First-principles data

Calculations on a dangling bond of Ge3≡Ge• type near the Ge(001)/Al2O3 interface (0.7 Å into the Ge from interface 1, the upper (001) face of Ge against Al2O3, total charge 0, reaction: Ge-H + H′2 → Ge-H′ + HH′) with HISS (remark: one path at one site in one model; an end point may not be fully relaxed; more than one step, with one saddle converged; HSE06 and r2SCAN have different tops; not checked against measurements) yield a ΔETS relative to a lone neutral passivated DB and H2 gas of 0.41 eV.